formula  symmetry  case  functional  remark  result
formation of the MoBr⁺/O⁻ ion pair in electron collisions with free MoOBr molecules  -  -  B2GP-PLYP-D3(BJ)//ωB97X-D3(BJ)  not checked against measurements  thermodynamic threshold energy at 0 K 12.95 eV
H adatom on Rh(111) precovered with 4.0 CHC per nm²  -  1.01 nm² cell  optB88-vdW//rev-vdW-DF2  the same calculation in rev-vdW-DF2 missed its lab check on clean surfaces; the surface itself rearranges  ΔE<sub>form</sub>, H<sub>2</sub>(g) reference -0.50 eV; shift in adsorption energy vs. the clean surface (positive if weaker) -0.04 eV
amorphous SiO<sub>2</sub> surface with an OH density of 4.1 nm⁻²  -  reaction O-H* + HfCl4 → O-HfCl3* + HCl at a full inhibitor layer of CF3COOH (bound by CF3COOH + OH* → C2O2F3* + H2O; 3.4 per nm²), 1.45 nm² cell  r2SCAN+rVV10  one patch of a glass that a learned potential made; the slab has a lower form  atoms-in-molecules (AIM) charge of the reacting O atom at the transition state -1.53 e; atoms-in-molecules (AIM) charge of the reacting H atom at the transition state 0.41 e; atoms-in-molecules (AIM) charge of the reacting Hf atom at the transition state 2.53 e; atoms-in-molecules (AIM) charge of the reacting Cl atom at the transition state -0.39 e
the gas-phase reaction Y(OMe)3 + NH3 → Y(NH2)(OMe)2 + MeOH  -  -  ωB97M(2)//ωB97M-V  not checked against measurements; the saddle lies below the separated products; the reactants first form a complex; the barrier from the reactants' complex may be much higher  ΔH‡ (298 K), one step, relative to separated reactants -25.8 kJ/mol
amorphous Ga-Zn mixed oxide with a molar Ga-to-Zn ratio of 1:2  -  Zn atom (bonded to 4 O at 1.92 to 2.05 Å) (the higher in coupling of 2 such), defect-free, quenched sample 2  HSE06 on r2SCAN geometries  such values missed their lab check; a learned potential made the glass  ⁶⁷Zn quadrupolar coupling constant C_Q 9.1 MHz
uncovered (111) face of CoSi<sub>2</sub> with a terminal silicon–cobalt–silicon trilayer  -  surface Si atom (bonded to 3 Co and 2 Si, and to Cl and Mo of the adsorbate; 0.1 Å above the adsorbate-free surface's top heavy atom) beside intact adsorbed MoO2Cl2, coverage 0.91 per nm²  r2SCAN ΔSCF on r2SCAN+rVV10 geometries  its lab check passed, but had no case like this; partly dissociated, with a bond stretched by over 18%  Si 2p3/2 binding energy (referenced to the Fermi level, calibrated to one measured line) 99.71 eV; Si 2p3/2 BE shift from the substrate signal 0.32 eV; initial-state contribution to the Si 2p3/2 core-level shift relative to the substrate peak 0.29 eV; screening component of the substrate-referenced silicon 2p3/2 binding-energy shift 0.03 eV
0.25 ML O(hcp)/Ru(0001)-(2×2)  -  surface Ru atom (bonded to 2 H, O and 9 Ru; 1.1 Å below the adsorbate-free surface's top heavy atom) beside reacted SiH4 (split into SiH2 (on Ru) and 2 × H (on Ru)), coverage 0.99 per nm²  r2SCAN+rVV10  other products may be lower  min. Ru-H bond distance 1.95 angstrom; maximum bond distance r<sub>max</sub>(Ru–H) 1.96 angstrom; d(Ru–O) 2.02 angstrom; minimum bond distance r<sub>min</sub>(Ru–Ru) 2.63 angstrom; max. Ru-Ru bond distance 2.79 angstrom
amorphous Ga-Zn mixed oxide with a molar Ga-to-Zn ratio of 1:1  -  O atom (of those within 4 Å) whose 1s level changes most at an O vacancy (charge +2)  LAK ΔSCF on r2SCAN geometries  not checked against measurements; a learned potential made the glass; some sites include a lasting rearrangement of the glass  1σ of the O 1s CLS (N = 8 sites) 0.74 eV
gaseous Ru(allyl)Br  -  name: (allyl)bromoruthenium  B2GP-PLYP-D3(BJ)//ωB97X-D3(BJ)  the singlet is spin-contaminated, so the true gap is probably about twice this  electronic energy difference (singlet minus triplet) 0.37 eV
polar orthorhombic (Pca2_1) ZrO<sub>2</sub>, Y on 3.12% of cation sites, Sc on 3.12% of cation sites, compensating O vacancies on 1.56% of O sites  -  stress-free, one quasi-random Zr30YScO63 cell, lowest unconstrained path found for polarization reversal in 32 formula units  r2SCAN+rVV10  not checked against measurements  energy barrier for polarization reversal 27.6 meV per formula unit
fcc Ir Σ9 (221)[1-10] symmetrical tilt grain boundary containing N  -  interstitial, 4.51 solute atoms per nm²  PBEsol+SOC + Landauer transport  the same calculation in r2SCAN missed its lab check on pure metals' clean boundaries; may not be converged  change in specific resistance relative to the clean grain boundary 0.093 fΩ m²; RA product 0.765 fΩ m²; ⟨R⟩, average electron reflection probability 58.9 %; Landauer conductance per unit area 0.7700 ×10¹⁵ S/m²
HCl adsorbed on bare GaAs(110)  -  coverage 0.74 per nm², intact  RPA+rSE@PBEsol//r2SCAN+rVV10  not checked against measurements; at best metastable, as a reacted form is lower in r2SCAN+rVV10  E<sub>ads</sub> (negative for stable adsorption) -0.29 eV
amorphous TiO2 with 4.1 OH per nm², carrying the product of O-H* + MoF6 → O-MoF5* + HF (with that O pulled off the surface in the product's settled form)  -  reaction MoOF5* + H2 → MoHF5(OH)*, 1.46 nm² cell  HSE06-D3(BJ)//r2SCAN+rVV10  not checked against measurements; one patch of a glass that a learned potential made; the precursor's own reaction is doubtful; the reference surface relaxed to a lower form  activation barrier from the adsorbed state 2.33 eV; transition-state level, with the zero of energy at the separated reactants 2.29 eV; energy of the adsorbed products relative to the separated reactants, with surface annealing 0.94 eV
elementary step HCHO* + * → CH<sub>2</sub>* + O* on tetragonal MoSi<sub>2</sub>(112) with Si termination  -  -  rev-vdW-DF2  not checked against measurements  surface reaction energy ΔE, each adsorbate in its own cell -0.84 eV
amorphous Al<sub>2</sub>O<sub>3</sub> surface with an OH density of 7.2 nm⁻²  -  reaction [C6H6N]* + Mo(cht)(CO)3 → [C6H6N]Mo(cht)(CO)2* + CO (Mo(cht)(CO)3 = tricarbonyl(cycloheptatriene)molybdenum) at a full inhibitor layer of aniline (bound by aniline + OH* → C6H6N* + H2O; 4.5 per nm²), less one molecule per cell,, 1.11 nm² cell, gas at 10 Pa  transition-state theory on HSE06-D3(BJ)//r2SCAN+rVV10  not checked against measurements; a spectator ligand has slipped on or left its metal; from a constrained structure, not a true saddle; one patch of a glass that a learned potential made; the slab has a lower form; with estimated vibrations  k<sub>B</sub> T² d ln k/dT for the reaction from the adsorbed state at 250 °C 2.35 eV; log10[k(250 °C)/s⁻¹] for the adsorbed precursor state reacting -10.8; log10 of the reactive sticking coefficient at 250 °C -22.6
aqueous Cl⁻  -  singlet  ωB97M-V/SMD//B3LYP-D4 with no outer waters  -  q<sub>IAO</sub>(most negative donor atom) -1 e
SnO<sub>2</sub> (P42/mnm) with a substitutional cerium concentration of 1.7×10²¹ cm⁻³ (6.25% of the tin positions)  -  periodic array of neutral dopants, at the undoped r2SCAN lattice, no spin-orbit coupling  r²SCAN  not checked against measurements  free carriers per dopant in the host bands 0.00
the gas-phase dissociation WH2F → WH2 + F  -  -  PBE0-D3(BJ)//ωB97X-D3(BJ)  not checked against measurements  bond dissociation energy (BDE) at 0 K 5.67 eV
BN  F-43m  H interstitial (H<sub>i</sub>), in its lowest form at each charge  r²SCAN  not checked against measurements  relaxation volume ΔV<sub>rel</sub> of the +1 charge state, Fermi energy at the valence band edge 4.3 Å^3; charge-state +1 relaxation volume, Fermi level pinned to the conduction band edge 4.8 Å^3; (dE_f/dε_∥)_min over orientations, (001) biaxial strain, tension positive, q = +1, E<sub>F</sub> = E<sub>VBM</sub> -178 meV/%; upper bound over defect orientations of the formation energy change per unit tensile biaxial strain in the (001) plane, charge +1, Fermi level at VBM -134 meV/%; strain derivative of the defect formation energy for uniaxial stress along [110] (tensile strain positive), charge state +1, E<sub>F</sub> at the VBM, minimum over defect orientations -155 meV/%; formation energy change per unit tensile strain under [110] uniaxial stress, highest value over orientations, q = +1, E<sub>F</sub> at the valence band maximum -24 meV/%
amorphous In-Ga-Zn-O (In:Ga:Zn = 5:1:6)  -  Zn atom (bonded to 4 O at 1.92 to 2.00 Å), defect-free, quenched sample 3  r²SCAN  such values missed their lab check; a learned potential made the glass  ⁶⁷Zn quadrupolar coupling constant C_Q 10.7 MHz; EFG asymmetry parameter η 0.75
gas-phase dissociative ionization e⁻ + Cr(acac) → Cr + acac⁺ (rearranged) + 2 e⁻  -  acac: acetylacetonato  r2SCAN-D4//ωB97X-D3(BJ)  not checked against measurements  thermodynamic threshold energy at 0 K 11.78 eV
the gas-phase reaction RuCl2(CO)3 → RuCl2(CO)2 + CO  -  -  rev-vdW-DF2//PBE0-D3(BJ)  not checked against measurements  ΔH<sub>rxn</sub> at 298 K 141.0 kJ/mol
hydroxylated h-La<sub>2</sub>O<sub>3</sub>(0001) with 10.0 OH nm⁻²  -  surface O atom (bonded to H and 3 La; 0.2 Å below the adsorbate-free surface's top heavy atom) beside the adsorbed product of the step O-H* + MoO2Cl2 → O-MoO2Cl* + HCl, coverage 0.83 per nm²  r2SCAN on r2SCAN+rVV10 geometries  one of several forms of this termination; the surface is metastable, as it has a lower form; the product may have lower forms  Bader charge on O in the ground state -1.36 e
Nb3I8  R-3m  -  rev-vdW-DF2  open d shells are described poorly without a U  highest phonon wavenumber, LO-TO splitting not included 252 1/cm; ZPE 0.023 eV/atom; phonon entropy at 298 K per mole of formula units 457.9 J/(mol K)